Calculated properties

monoclinic HfO2 (P21/c), In on Hf's site next to Lu on Hf's site, net spin 0 μB at charge 0 and 1 μB at charge -1 | r2SCAN (remark: one charge is never the lowest (negative U)) | total mass-weighted distortion ΔQ (0/-1): 6.31 amu^½ Å | largest atomic displacement between the 0 and -1 charge states: 1.02 Å
4H-SiC (P63mc), Cl on C's site next to vanadium (V, which isn't a vacancy) on Si's site, on the quasi-cubic site of C and the quasi-cubic site of Si, net spin 2 μB at charge +2 and 3 μB at charge +1 | DD-r2SCAN (remark: the spin is unsure) | total mass-weighted distortion ΔQ (+2/+1): 1.58 amu^½ Å | largest atomic displacement between the +2 and +1 charge states: 0.27 Å
AlN, hafnium-on-aluminum substitution complexed with a missing nitrogen atom, μ$_{tot}$(q = +1) = 1 μB, μ$_{tot}$(q = 0) = 2 μB | r2SCAN | total mass-weighted distortion ΔQ (+1/0): 1.49 amu^½ Å | largest atomic displacement between the +1 and 0 charge states: 0.10 Å
alpha-Al$_2$O$_3$, molybdenum interstitial, μ$_{tot}$(q = +3) = 3 μB, μ$_{tot}$(q = +2) = 2 μB | r2SCAN (remark: the same atoms are lower as another defect) | total mass-weighted distortion ΔQ (+3/+2): 1.53 amu^½ Å | largest atomic displacement between the +3 and +2 charge states: 0.12 Å
argutite (GeO$_2$), missing germanium atom, μ$_{tot}$(q = 0) = 2 μB, μ$_{tot}$(q = -1) = 1 μB | r2SCAN (remark: the same atoms are lower as another defect; the spin is unsure) | total mass-weighted distortion ΔQ (0/-1): 1.82 amu^½ Å | largest atomic displacement between the 0 and -1 charge states: 0.13 Å